First-principles data

When a parallel bilayer of PtSe2 on GaSe in AbbA AbC stacking (sites lettered from the bottom, anions in capitals, strained to a common lattice) is calculated with r2SCAN+rVV10 (remark: not checked against measurements), the energy measured from the AbbA BcA stacking sequence is 77.66 meV per unit cell, the van der Waals gap (distance between facing atomic planes) is 3.897 Å and the change in electrostatic potential from the bottom vacuum to the top vacuum is -68.0 mV.

When a parallel bilayer of CdBr2 on InSe with its upper layer shifted 5/12 of the cell's long diagonal from AbbA AbC stacking (sites lettered from the bottom, anions in capitals, strained to a common lattice, AbbA BcA is at 1/3) is calculated with r2SCAN+rVV10 (remark: not checked against measurements), the energy measured from the AbbA BcA stacking sequence is 8.65 meV per unit cell, the van der Waals gap (distance between facing atomic planes) is 3.257 Å and the change in electrostatic potential from the bottom vacuum to the top vacuum is 65.7 mV.

We ran r2SCAN+rVV10 on a parallel bilayer of SnS2 on GaSe midway between AbbA BcA and AbbA CaB stacking (sites lettered from the bottom, anions in capitals, strained to a common lattice) (remark: not checked against measurements) and found that its energy measured from the AbbA BcA stacking sequence is 17.41 meV per unit cell, its van der Waals gap (distance between facing atomic planes) is 3.305 Å and its change in electrostatic potential from the bottom vacuum to the top vacuum is -48.5 mV.

We ran HSE06-D3(BJ) on r2SCAN+rVV10 geometries on an untwisted (0°) bilayer of PtS2 atop GaS with the bottom-to-top stacking sequence AbbA CaB (sites lettered from the bottom, anions in capitals, strained to a common lattice) (remark: not checked against measurements; sensitive to the layer spacing, which this method didn't relax) and found that its energy measured from the AbbA BcA stacking sequence is 5.93 meV per unit cell.

When a parallel bilayer of SnSe2 on GaSe in AbbA AbC stacking (sites lettered from the bottom, anions in capitals, strained to a common lattice) is calculated with r2SCAN+rVV10 (remark: not checked against measurements), the energy measured from the AbbA BcA stacking sequence is 71.70 meV per unit cell, the van der Waals gap (distance between facing atomic planes) is 3.900 Å and the change in electrostatic potential from the bottom vacuum to the top vacuum is -44.1 mV.